First-principles data

r-BS [R-3m, #166] | derived from diffusion Monte Carlo on cohesion (with LDA's fixed nodes) and from the RPA on formation and cohesion (on r2SCAN's orbitals) | amount by which the random phase approximation underestimates the cohesive energy: 0.23 eV per atom
rutile MgF2 [P42/mnm] | derived from diffusion Monte Carlo on cohesion (with LDA's fixed nodes) and from the RPA on formation and cohesion (on r2SCAN's orbitals) | amount by which the random phase approximation underestimates the cohesive energy: 0.22 eV per atom
B6S [R-3m] | derived from diffusion Monte Carlo on cohesion (with LDA's fixed nodes) and from the RPA on formation and cohesion (on r2SCAN's orbitals) | amount by which the random phase approximation underestimates the cohesive energy: 0.39 eV per atom
tetragonal PBrCl4 [P4/nmm, #129] | derived from diffusion Monte Carlo on cohesion (with LDA's fixed nodes) and from the RPA on formation and cohesion (on r2SCAN's orbitals) | amount by which the random phase approximation underestimates the cohesive energy: 0.23 eV per atom
orthorhombic Sr3C3I2 [Cmcm, #63] | derived from diffusion Monte Carlo on cohesion (with LDA's fixed nodes) and from the RPA on formation and cohesion (on r2SCAN's orbitals) | amount by which the random phase approximation underestimates the cohesive energy: 0.30 eV per atom
SrO [P63/mmc] | derived from diffusion Monte Carlo on cohesion (with LDA's fixed nodes) and from the RPA on formation and cohesion (on r2SCAN's orbitals) | amount by which the random phase approximation underestimates the cohesive energy: 0.17 eV per atom